Relaxed structures from a DFT study of interstitial H near the interface of Si3N4 on Si(111)

They can include metastable forms and reference structures, such as a clean host or a free molecule. Learned potentials proposed many of the starting structures, and made any amorphous part.

A periodic cell (H26N83Si172, charge +1), relaxed in r2SCAN:
281
Lattice="11.5491 0 0 0 13.3358 0 -0.9832 0.6514 26.3475" pbc="T T T"
Si 7.431 6.516 0.442
Si 1.616 3.401 0.485
Si 11.142 6.693 0.455
Si 3.619 6.934 0.557
Si 1.792 10.189 0.646
Si 11.224 0.319 0.727
Si 5.28 3.612 0.691
Si 5.689 10.218 0.707
Si 3.494 0.196 0.768
Si 9.32 10.248 0.914
Si 9.342 3.399 0.996
Si 7.495 0.194 1.139
Si 1.644 5.702 1.167
Si 11.317 9.011 1.235
Si 7.476 8.863 1.376
Si 3.689 9.108 1.446
Si 5.446 5.772 1.517
Si 1.575 12.402 1.482
Si 5.469 12.416 1.537
Si 3.49 2.395 1.561
Si 7.258 2.487 1.594
Si 9.323 5.679 1.587
Si 11.325 2.423 1.707
Si 9.434 12.428 1.796
Si 1.67 5.708 3.652
Si 11.324 9.022 3.699
Si 7.451 8.992 3.779
Si 3.639 9.057 3.804
Si 3.575 2.419 3.902
Si 7.388 2.437 3.93
Si 9.349 5.73 3.921
Si 5.516 5.763 3.878
Si 1.627 12.383 3.851
Si 5.494 12.417 3.876
Si 11.293 2.403 4.016
Si 9.425 12.4 4.074
Si 1.689 7.92 4.528
Si 3.565 4.646 4.623
Si 11.316 4.651 4.643
Si 9.399 7.965 4.615
Si 3.581 11.279 4.59
Si 7.424 11.254 4.597
Si 1.684 1.261 4.678
Si 5.488 1.294 4.69
Si 9.322 1.312 4.741
Si 7.417 4.64 4.709
Si 5.529 7.967 4.671
Si 11.325 11.212 4.677
Si 1.691 7.92 6.922
Si 3.6 11.213 6.93
Si 5.554 1.338 7.035
Si 1.378 1.459 6.969
Si 3.588 4.625 7.007
Si 11.255 4.66 7.006
Si 5.521 7.951 7.024
Si 9.371 7.963 6.977
Si -0.234 11.274 7.012
Si 7.414 11.285 6.97
Si 9.293 1.308 7.088
Si 7.437 4.634 7.051
Si 1.68 10.147 7.733
Si 9.351 10.188 7.719
H 2.516 0.736 7.817
Si 3.601 6.827 7.806
Si -0.247 6.865 7.765
Si 7.44 6.852 7.8
Si 5.521 10.171 7.813
Si 5.523 3.544 7.878
Si 9.345 3.517 7.873
Si 1.624 3.611 7.863
Si 3.909 13.3 7.919
Si 7.399 13.486 7.884
Si 11.197 13.505 7.856
Si 9.362 10.18 10.04
Si -0.225 6.819 10.111
Si 7.426 6.831 10.147
Si 1.702 10.173 10.052
Si 1.647 3.517 10.238
Si 9.35 3.485 10.248
Si 3.636 6.786 10.174
Si 5.511 10.182 10.179
Si 3.693 13.438 10.23
Si -0.24 13.563 10.224
Si 5.582 3.519 10.261
Si 7.418 13.488 10.281
Si -0.244 9.077 10.724
Si 3.626 2.366 10.832
Si 3.57 9.022 10.849
Si 9.364 5.743 10.88
Si 7.461 9.063 10.851
Si 1.706 12.387 10.876
Si 9.391 12.364 10.893
Si 1.692 5.759 11.017
Si -0.279 2.449 11.131
Si 5.558 5.732 11.12
Si 7.455 2.353 11.179
Si 5.53 12.334 11.181
Si -0.266 9.084 13.01
Si 3.612 2.351 13.13
Si 9.366 5.809 13.198
Si 3.488 9.048 13.16
Si 7.41 9.082 13.169
Si 9.396 12.35 13.216
Si 1.685 12.455 13.216
Si 1.785 5.81 13.405
Si -0.289 2.579 13.564
Si 5.604 5.737 13.565
Si 5.431 12.309 13.609
Si 7.478 2.313 13.654
Si 9.376 8.05 13.883
Si -0.186 11.256 13.891
Si 1.67 1.367 14.029
Si 5.445 8.092 14.012
Si 3.65 4.482 14.088
Si 1.539 8.067 14.083
Si 7.481 11.238 14.054
Si -0.242 5.042 14.21
Si 3.401 11.124 14.184
Si 9.545 1.073 14.301
Si 5.324 1.216 14.346
Si 7.645 4.664 14.347
H 7.695 11.019 15.517
N 9.691 8.228 15.597
N 5.398 8.7 15.632
N 0.162 11.23 15.627
N 1.956 1.449 15.736
N 3.527 3.878 15.687
H 7.093 2.153 15.79
N -0.534 5.876 15.822
N 1.047 8.435 15.802
N 3.009 10.457 15.818
N 9.858 13.588 15.854
N 8.099 4.82 16.04
H 9.368 9.113 15.978
N 4.779 1.238 16.07
H 6.146 8.35 16.228
Si 3.339 2.243 16.316
Si -0.414 7.62 16.322
Si 1.339 10.112 16.33
H 1.536 0.771 16.38
Si 9.728 5.012 16.641
Si 4.311 9.575 16.634
H -0.292 3.18 16.668
Si -0.572 12.403 16.662
N 7.159 2.255 16.802
N 10.278 3.386 16.834
Si 8.772 13.362 17.193
Si 7.106 3.947 17.261
Si 4.025 4.4 17.275
N 7.05 13.015 17.259
Si 5.95 1.156 17.376
N 5.631 4.626 17.497
H 3.234 7.632 17.511
H 8.199 7.854 17.537
H 3.526 12.439 17.577
H 1.992 5.435 17.669
N 5.228 10.578 17.676
N 9.68 11.909 17.66
N 0.659 13.065 17.731
N 3.664 8.51 17.795
N 3.255 2.878 17.892
N 2.934 5.535 18.033
N 10.852 8.159 18.05
N 1.002 10.408 18.026
Si 6.621 11.508 18.035
H 0.317 0.565 18.202
N 9.598 5.806 18.165
Si 9.647 2.718 18.272
N 9.393 1.044 18.425
Si 9.288 7.43 18.407
N 7.86 10.364 18.528
N 3.229 12.167 18.51
N 8.175 3.614 18.637
Si 1.564 11.946 18.713
H 10.131 5.382 18.917
N 5.138 1.438 19.014
Si 0.098 9.343 19.043
H 0.168 3.515 19.138
Si 9.255 11.217 19.135
Si 4.463 11.162 19.177
Si 4.445 8.38 19.303
N -0.59 2.903 19.413
N 6.138 8.12 19.366
H 7.344 1.074 19.543
Si 3.762 2.555 19.452
N 5.897 12.073 19.48
Si 3.079 5.578 19.744
Si 7.354 9.259 19.679
Si 8.706 0.671 19.939
H 1.647 1.7 19.917
N 8.487 7.78 19.997
N 10.354 10.161 20.006
N 3.718 7.122 20.15
Si 7.795 4.184 20.169
Si 5.592 13.59 20.169
N 4.064 4.159 20.269
N 6.607 5.419 20.281
N 4.137 9.818 20.264
N 8.607 12.332 20.309
N 1.193 9.005 20.357
N 1.514 11.974 20.446
N 2.442 1.974 20.491
N 1.526 6.111 20.529
Si 6.836 7.017 20.466
Si 2.21 7.689 20.829
H 9.091 7.881 20.821
N 9.289 4.525 20.931
Si 10.385 3.164 20.986
N 9.184 1.821 21.151
N 6.779 3.242 21.228
Si 5.509 4.414 21.215
N 7.211 9.942 21.217
N 4.38 12.966 21.267
Si 1.371 10.494 21.373
N 6.581 0.658 21.568
Si 2.778 12.516 21.621
Si 7.751 11.558 21.712
N 0.338 3.916 21.78
Si 10.22 10.112 21.784
Si 0.666 5.578 21.898
Si 7.621 1.967 21.966
Si 3.778 9.651 22.035
N 6.534 7.362 22.138
Si 2.074 1.96 22.203
N 2.751 10.939 22.34
N 2.739 8.259 22.376
Si 9.431 5.045 22.519
N -0.838 6.216 22.515
Si 6.612 8.981 22.547
N 0.157 10.445 22.518
N 9.13 11.18 22.604
Si 5.499 13.145 22.571
N 9.615 8.707 22.759
N 2.427 13.678 22.772
N 5.187 4.995 22.862
N 6.541 11.899 23.01
H 2.607 5.488 23.101
N 5.087 9.555 23.068
N 0.6 1.924 23.188
N 3.335 2.699 23.243
N 8.055 5.512 23.314
N 1.687 5.888 23.283
N 9.958 3.635 23.417
Si 6.457 6.12 23.379
Si 0.105 3.532 23.486
Si 10.49 7.484 23.645
N 7.819 1.917 23.665
Si 1.98 7.55 23.771
Si 8.914 9.934 23.793
Si 3.305 1.082 24.024
Si 4.393 3.861 23.992
N 4.97 13.918 24.013
N 0.431 8.215 24.137
N 7.297 9.54 24.086
Si 5.952 10.662 24.07
Si 0.205 9.955 24.174
Si 6.363 1.542 24.555
Si 9.126 2.683 24.584
Si 0.591 1.714 24.894
N 5.608 3.002 24.869
N 10.185 10.187 24.909
Si 8.354 5.71 24.993
H 3.916 7.979 24.958
H 2.051 11.195 24.963
N 6.731 6.458 25.147
N 9.683 6.882 25.123
N 0.643 3.493 25.162
H 6.297 3.68 25.194
N 2.973 7.665 25.166
H 4.946 12.267 25.21
H 3.343 5.563 25.31
N 1.151 10.841 25.262
H 10.149 11.13 25.281
N 2.168 0.999 25.382
N 10.354 1.477 25.352
N 3.866 4.698 25.383
N 5.06 11.264 25.374
N 8.537 4.047 25.597
H 7.668 13.333 25.591
H 8.14 11.299 25.83
N 7.078 0.776 25.857

A periodic cell (H26N83Si172, charge +1), relaxed in r2SCAN:
281
Lattice="11.5491 0 0 0 13.3358 0 -0.9832 0.6514 26.3475" pbc="T T T"
Si 7.423 6.508 0.444
Si 1.606 3.389 0.49
Si 11.127 6.69 0.452
Si 3.609 6.929 0.56
Si 11.217 0.31 0.731
Si 5.271 3.6 0.699
Si 1.782 10.185 0.652
Si 5.68 10.211 0.714
Si 3.485 0.186 0.774
Si 9.31 10.243 0.917
Si 9.337 3.389 1.001
Si 7.487 0.184 1.147
Si 1.627 5.697 1.147
Si 11.306 9.007 1.239
Si 7.468 8.856 1.38
Si 5.436 5.763 1.518
Si 3.678 9.103 1.452
Si 1.567 12.396 1.492
Si 5.461 12.409 1.547
Si 3.481 2.385 1.57
Si 7.253 2.477 1.601
Si 9.313 5.669 1.588
Si 11.318 2.412 1.715
Si 9.428 12.421 1.802
Si 1.623 5.718 3.618
Si 11.311 9.024 3.703
Si 7.444 8.989 3.783
Si 3.627 9.062 3.809
Si 3.545 2.383 3.915
Si 7.388 2.417 3.937
Si 9.334 5.725 3.922
Si 5.505 5.765 3.881
Si 1.624 12.394 3.861
Si 5.48 12.413 3.887
Si 11.297 2.383 4.021
Si 9.421 12.391 4.081
Si 3.524 4.643 4.54
Si 1.677 7.92 4.523
Si 11.296 4.632 4.638
Si 9.39 7.958 4.619
Si 3.565 11.277 4.613
Si 7.417 11.251 4.602
Si 1.658 1.255 4.741
Si 5.486 1.295 4.705
Si 7.403 4.622 4.7
Si 5.517 7.968 4.669
Si 11.325 11.211 4.687
Si 9.327 1.303 4.75
Si 3.253 4.792 6.879
Si 1.661 7.939 6.919
Si 7.503 4.645 7.041
Si 11.264 4.622 7.005
Si 9.374 7.941 6.982
Si 5.519 7.962 7.018
Si 7.422 11.25 6.975
Si -0.237 11.274 7.025
Si 3.593 11.273 6.955
Si 5.543 1.204 7.052
Si 1.684 1.26 7.082
Si 9.347 1.274 7.097
H 4.524 4.002 7.448
Si 1.684 10.161 7.729
Si 9.359 10.165 7.725
Si -0.246 6.831 7.769
Si 3.582 6.885 7.825
Si 7.431 6.854 7.814
Si 5.498 10.185 7.811
Si 3.609 13.461 7.822
Si 1.577 3.487 7.871
Si 9.373 3.483 7.884
Si 7.442 13.445 7.887
Si -0.257 13.509 7.854
Si 5.858 3.32 8.013
Si 9.359 10.167 10.046
Si -0.23 6.812 10.116
Si 1.696 10.167 10.051
Si 1.655 3.52 10.245
Si 3.627 6.772 10.192
Si 7.428 6.826 10.159
Si 5.503 10.177 10.174
Si 3.641 13.445 10.151
Si -0.247 13.54 10.224
Si 9.363 3.47 10.263
Si 7.413 13.461 10.282
Si 5.608 3.482 10.352
Si -0.246 9.068 10.728
Si 3.615 2.341 10.84
Si 9.364 5.731 10.888
Si 3.566 9.016 10.852
Si 7.452 9.061 10.856
Si 9.385 12.35 10.902
Si 1.698 12.381 10.89
Si 1.68 5.752 11.028
Si -0.264 2.427 11.138
Si 5.563 5.726 11.129
Si 5.482 12.346 11.136
Si 7.491 2.313 11.218
Si -0.271 9.072 13.014
Si 3.608 2.343 13.138
Si 9.361 5.8 13.206
Si 3.481 9.037 13.165
Si 7.403 9.075 13.173
Si 9.388 12.336 13.223
Si 1.676 12.441 13.224
Si 1.779 5.8 13.415
Si -0.291 2.568 13.57
Si 5.598 5.727 13.575
Si 5.408 12.306 13.575
Si 7.485 2.292 13.681
Si 9.37 8.042 13.887
Si -0.194 11.244 13.9
Si 1.666 1.354 14.037
Si 5.439 8.084 14.016
Si 7.459 11.238 14.041
Si 3.644 4.471 14.095
Si 1.533 8.056 14.09
Si -0.248 5.03 14.217
Si 3.392 11.115 14.187
Si 9.546 1.057 14.311
Si 5.317 1.201 14.35
Si 7.642 4.651 14.355
H 7.647 11.029 15.508
N 9.684 8.219 15.602
N 5.39 8.685 15.638
N 0.155 11.215 15.636
N 1.951 1.438 15.744
N 3.525 3.866 15.694
H 7.077 2.146 15.799
N -0.541 5.865 15.828
N 1.041 8.423 15.808
N 3.004 10.445 15.822
N 9.856 13.574 15.863
N 8.092 4.81 16.048
H 9.361 9.104 15.984
N 4.774 1.222 16.075
H 6.138 8.334 16.234
Si 3.336 2.231 16.322
Si -0.421 7.61 16.327
Si 1.334 10.1 16.336
H 1.534 0.759 16.387
Si 9.722 5.001 16.648
Si 4.305 9.564 16.639
H -0.299 3.168 16.674
Si -0.577 12.389 16.67
N 7.148 2.248 16.811
N 10.271 3.374 16.84
Si 8.768 13.348 17.2
Si 7.097 3.939 17.269
Si 4.019 4.39 17.282
N 7.046 13.004 17.266
Si 5.944 1.143 17.383
N 5.624 4.622 17.504
H 3.224 7.623 17.517
H 8.192 7.84 17.542
H 3.52 12.427 17.583
H 1.983 5.418 17.676
N 5.222 10.566 17.681
N 9.674 11.896 17.667
N 0.654 13.052 17.738
N 3.657 8.499 17.8
N 3.252 2.866 17.897
N 2.924 5.523 18.039
N 0.997 10.396 18.032
Si 6.615 11.497 18.041
N 10.844 8.149 18.055
H 0.313 0.553 18.207
N 9.592 5.795 18.173
Si 9.639 2.707 18.279
N 9.385 1.033 18.432
Si 9.282 7.419 18.414
N 7.853 10.352 18.534
N 3.224 12.156 18.516
N 8.167 3.604 18.643
Si 1.559 11.934 18.72
H 10.124 5.37 18.925
N 5.131 1.426 19.02
Si 0.091 9.332 19.049
H 0.162 3.501 19.145
Si 9.247 11.205 19.142
Si 4.457 11.15 19.183
Si 4.438 8.368 19.308
N -0.598 2.892 19.42
N 6.131 8.108 19.372
H 7.337 1.063 19.549
Si 3.756 2.543 19.458
N 5.891 12.061 19.486
Si 7.346 9.248 19.685
Si 3.071 5.566 19.75
Si 8.699 0.659 19.945
H 1.645 1.676 19.924
N 8.48 7.769 20.003
N 10.347 10.15 20.012
Si 7.787 4.173 20.176
N 3.71 7.11 20.155
Si 5.585 13.577 20.175
N 4.057 4.147 20.275
N 6.6 5.407 20.288
N 4.13 9.806 20.27
N 8.599 12.321 20.315
N 1.186 8.993 20.363
N 2.435 1.963 20.496
N 1.518 6.1 20.535
Si 6.828 7.006 20.471
N 1.507 11.962 20.452
Si 2.203 7.677 20.834
H 9.083 7.87 20.827
N 9.281 4.513 20.937
Si 10.378 3.153 20.993
N 9.176 1.81 21.157
N 6.77 3.23 21.234
Si 5.5 4.403 21.222
N 7.202 9.931 21.222
N 4.373 12.953 21.273
Si 1.363 10.483 21.379
N 6.574 0.646 21.574
Si 2.771 12.503 21.628
Si 7.742 11.547 21.718
N 0.33 3.906 21.786
Si 10.212 10.102 21.789
Si 0.657 5.567 21.904
Si 7.613 1.955 21.972
Si 3.77 9.639 22.041
N 6.525 7.351 22.143
Si 2.067 1.948 22.209
N 2.744 10.927 22.346
N 2.731 8.248 22.381
Si 9.423 5.033 22.525
N 10.702 6.205 22.52
N 0.149 10.435 22.524
Si 6.604 8.97 22.553
N 9.121 11.169 22.609
Si 5.491 13.133 22.578
N 9.606 8.697 22.762
N 2.42 13.666 22.777
N 5.177 4.984 22.867
N 6.532 11.887 23.017
H 2.598 5.477 23.108
N 5.079 9.543 23.075
N 0.592 1.912 23.192
N 3.327 2.688 23.248
N 8.044 5.499 23.317
N 1.678 5.878 23.29
N 9.95 3.624 23.422
Si 6.447 6.109 23.383
Si 0.097 3.52 23.491
Si 10.48 7.475 23.648
N 7.81 1.907 23.671
Si 1.971 7.54 23.776
Si 8.905 9.922 23.798
Si 3.297 1.071 24.03
Si 4.384 3.85 23.998
N 4.963 13.908 24.018
N 0.422 8.205 24.142
N 7.288 9.529 24.092
Si 5.944 10.651 24.077
Si 0.196 9.945 24.18
Si 6.355 1.532 24.561
Si 9.118 2.671 24.59
Si 0.583 1.701 24.898
N 5.599 2.991 24.877
N 10.176 10.176 24.913
Si 8.343 5.699 24.996
H 3.908 7.974 24.961
H 2.041 11.188 24.967
N 9.668 6.875 25.124
N 0.635 3.48 25.167
H 6.287 3.67 25.202
N 6.72 6.447 25.151
N 2.964 7.658 25.171
H 4.94 12.258 25.216
H 3.327 5.547 25.319
N 1.141 10.833 25.267
H 10.14 11.119 25.285
N 2.16 0.988 25.387
N 10.345 1.466 25.355
N 3.856 4.686 25.39
N 5.053 11.255 25.381
N 8.528 4.037 25.602
H 7.662 13.326 25.599
H 8.13 11.293 25.832
N 7.07 0.768 25.864

A periodic cell (H26N83Si172, charge +1), relaxed in r2SCAN:
281
Lattice="11.5491 0 0 0 13.3358 0 -0.9832 0.6514 26.3475" pbc="T T T"
Si 7.424 6.515 0.442
Si 11.135 6.694 0.448
Si 1.604 3.396 0.485
Si 3.608 6.934 0.555
Si 11.215 0.317 0.727
Si 5.269 3.607 0.694
Si 1.781 10.19 0.651
Si 5.678 10.213 0.708
Si 3.481 0.192 0.768
Si 9.312 10.245 0.917
Si 9.337 3.394 0.994
Si 7.485 0.185 1.139
Si 1.633 5.699 1.157
Si 11.309 9.009 1.242
Si 7.467 8.862 1.379
Si 3.677 9.105 1.449
Si 5.436 5.772 1.509
Si 1.564 12.401 1.488
Si 5.457 12.411 1.534
Si 3.477 2.39 1.56
Si 7.252 2.48 1.588
Si 9.321 5.676 1.576
Si 11.317 2.418 1.71
Si 9.426 12.425 1.798
Si 1.648 5.71 3.635
Si 11.317 9.025 3.707
Si 7.443 8.992 3.783
Si 3.626 9.061 3.807
Si 3.542 2.396 3.901
Si 7.385 2.423 3.923
Si 9.362 5.736 3.903
Si 5.504 5.766 3.867
Si 1.621 12.401 3.857
Si 5.477 12.403 3.869
Si 11.297 2.389 4.017
Si 9.419 12.395 4.077
Si 1.682 7.914 4.529
Si 3.545 4.638 4.581
Si 7.425 4.643 4.649
Si 11.309 4.636 4.643
Si 9.391 7.964 4.617
Si 3.56 11.277 4.605
Si 7.414 11.256 4.599
Si 1.659 1.262 4.737
Si 5.476 1.286 4.668
Si 9.323 1.309 4.74
Si 5.517 7.967 4.667
Si 11.324 11.216 4.683
Si 1.681 7.915 6.926
Si 3.58 11.272 6.948
Si 5.502 1.222 7.017
Si 3.51 4.647 6.963
Si 11.276 4.62 7.012
Si 7.487 4.655 6.983
Si 9.37 7.947 6.982
Si 5.507 7.968 7.019
Si -0.242 11.271 7.02
Si 7.404 11.28 6.975
Si 1.661 1.272 7.08
Si 9.333 1.284 7.087
Si 5.507 3.514 7.475
Si 1.679 10.146 7.72
Si 9.343 10.179 7.715
Si 1.628 3.506 7.845
Si -0.247 6.833 7.762
Si 3.599 6.829 7.807
Si 7.418 6.854 7.795
Si 5.488 10.194 7.803
Si -0.274 13.511 7.843
Si 3.582 13.464 7.799
Si 9.346 3.493 7.866
Si 7.411 13.491 7.876
H 5.796 3.66 9.058
Si 1.685 10.178 10.041
Si 9.345 10.179 10.036
Si -0.239 6.824 10.108
Si 7.419 6.824 10.148
Si 3.634 13.441 10.131
Si 1.625 3.537 10.222
Si 9.34 3.489 10.249
Si 3.612 6.786 10.18
Si 5.491 10.184 10.166
Si -0.262 13.55 10.212
Si 7.389 13.477 10.273
Si 5.551 3.505 10.646
Si -0.258 9.082 10.722
Si 3.554 2.33 10.843
Si 3.552 9.028 10.848
Si 7.44 9.065 10.844
Si 9.356 5.743 10.889
Si 1.684 12.392 10.881
Si 9.368 12.364 10.892
Si 1.67 5.763 11.025
Si -0.287 2.439 11.125
Si 5.47 12.352 11.133
Si 5.541 5.797 11.192
Si 7.503 2.311 11.253
Si -0.278 9.085 13.008
Si 3.601 2.353 13.146
Si 9.353 5.812 13.206
Si 3.473 9.048 13.162
Si 7.4 9.085 13.162
Si 9.379 12.351 13.215
Si 1.669 12.452 13.216
Si 1.769 5.813 13.411
Si -0.3 2.582 13.563
Si 5.591 5.758 13.624
Si 5.4 12.314 13.571
Si 7.49 2.3 13.702
Si 9.365 8.055 13.884
Si -0.203 11.257 13.895
Si 1.653 1.361 14.038
Si 5.436 8.113 14.026
Si 7.453 11.248 14.033
Si 3.632 4.487 14.1
Si 1.525 8.069 14.086
Si -0.256 5.042 14.218
Si 3.384 11.126 14.184
Si 9.546 1.066 14.316
Si 5.313 1.206 14.354
Si 7.64 4.666 14.366
H 7.647 11.04 15.5
N 9.679 8.232 15.598
N 5.401 8.739 15.635
N 0.149 11.226 15.631
N 1.943 1.443 15.744
N 3.513 3.87 15.693
H 7.064 2.154 15.801
N -0.545 5.877 15.829
N 1.035 8.436 15.804
N 2.997 10.462 15.821
N 9.854 13.584 15.864
H 9.359 9.118 15.981
N 4.768 1.229 16.077
N 8.095 4.819 16.056
H 6.169 8.419 16.223
Si 3.328 2.236 16.323
Si -0.426 7.623 16.325
Si 1.327 10.112 16.332
H 1.529 0.759 16.386
Si 4.299 9.587 16.641
H -0.297 3.173 16.679
Si 9.725 5.009 16.656
Si -0.581 12.397 16.67
N 7.144 2.255 16.812
N 10.273 3.381 16.843
Si 8.764 13.357 17.2
Si 7.096 3.946 17.271
Si 4.013 4.395 17.281
N 7.042 13.013 17.265
Si 5.939 1.151 17.385
N 5.62 4.626 17.495
H 3.22 7.637 17.509
H 8.192 7.84 17.54
H 3.518 12.438 17.584
H 1.979 5.428 17.673
N 5.216 10.582 17.686
N 9.67 11.904 17.666
N 0.651 13.062 17.736
N 3.655 8.511 17.794
N 3.246 2.873 17.897
N 2.922 5.53 18.035
N 0.992 10.407 18.029
Si 6.612 11.508 18.043
N 10.84 8.16 18.051
H 0.311 0.564 18.204
N 9.597 5.801 18.18
Si 9.639 2.713 18.282
N 9.381 1.04 18.432
Si 9.281 7.425 18.416
N 7.85 10.36 18.531
N 3.221 12.168 18.517
N 8.166 3.61 18.643
Si 1.556 11.943 18.719
H 10.112 5.372 18.941
N 5.127 1.435 19.019
Si 0.087 9.342 19.046
Si 9.244 11.213 19.14
H 0.157 3.511 19.15
Si 4.454 11.164 19.188
Si 4.436 8.379 19.302
N -0.599 2.896 19.423
N 6.128 8.116 19.367
H 7.333 1.069 19.548
Si 3.751 2.551 19.458
N 5.891 12.072 19.488
Si 3.069 5.575 19.746
Si 7.343 9.255 19.682
Si 8.695 0.666 19.945
H 1.638 1.693 19.921
N 8.477 7.777 20.002
N 10.344 10.158 20.01
N 3.708 7.12 20.148
Si 7.786 4.181 20.175
Si 5.582 13.588 20.176
N 4.055 4.156 20.271
N 6.598 5.415 20.282
N 4.128 9.815 20.267
N 8.596 12.328 20.314
N 1.184 9.002 20.359
N 1.503 11.97 20.45
N 2.431 1.97 20.494
N 1.517 6.108 20.531
Si 6.824 7.013 20.468
Si 2.201 7.686 20.83
H 9.078 7.88 20.827
N 9.281 4.522 20.933
Si 10.375 3.158 20.998
N 9.172 1.817 21.156
N 6.769 3.24 21.232
Si 5.499 4.411 21.219
N 7.2 9.938 21.219
N 4.369 12.959 21.269
Si 1.361 10.49 21.377
N 6.568 0.657 21.573
Si 2.767 12.511 21.625
Si 7.74 11.552 21.716
N 0.333 3.913 21.783
Si 10.21 10.109 21.787
Si 0.659 5.575 21.901
Si 7.609 1.964 21.971
Si 3.768 9.647 22.038
N 6.523 7.357 22.14
Si 2.063 1.956 22.206
N 2.742 10.934 22.343
N 2.73 8.256 22.376
Si 9.423 5.043 22.52
N 10.704 6.212 22.516
Si 6.602 8.976 22.549
N 0.147 10.442 22.521
N 9.119 11.176 22.607
Si 5.487 13.14 22.576
N 9.605 8.704 22.758
N 2.417 13.674 22.774
N 5.177 4.991 22.864
N 6.53 11.894 23.012
H 2.6 5.486 23.103
N 5.078 9.55 23.071
N 0.588 1.918 23.187
N 3.325 2.695 23.244
N 8.046 5.509 23.313
N 1.679 5.886 23.286
N 9.948 3.626 23.41
Si 6.447 6.115 23.381
Si 0.096 3.527 23.486
Si 10.481 7.482 23.643
N 7.809 1.913 23.668
Si 1.971 7.548 23.772
Si 8.904 9.928 23.795
Si 3.294 1.078 24.027
Si 4.383 3.857 23.994
N 4.958 13.913 24.015
N 0.423 8.213 24.136
N 7.287 9.535 24.087
Si 5.943 10.657 24.073
Si 0.195 9.953 24.178
Si 6.353 1.536 24.558
Si 9.118 2.678 24.584
Si 0.579 1.707 24.894
N 5.599 2.997 24.871
N 10.175 10.181 24.91
Si 8.346 5.708 24.993
H 3.908 7.979 24.957
H 2.039 11.195 24.966
N 6.722 6.455 25.147
N 9.674 6.881 25.118
N 0.631 3.488 25.16
H 6.287 3.675 25.197
N 2.964 7.667 25.165
H 4.936 12.26 25.212
H 3.325 5.553 25.313
N 1.14 10.84 25.265
H 10.138 11.121 25.287
N 2.155 0.995 25.382
N 10.343 1.472 25.35
N 3.856 4.693 25.385
N 5.05 11.258 25.375
N 8.532 4.044 25.594
H 7.66 13.325 25.59
H 8.133 11.292 25.831
N 7.068 0.766 25.857
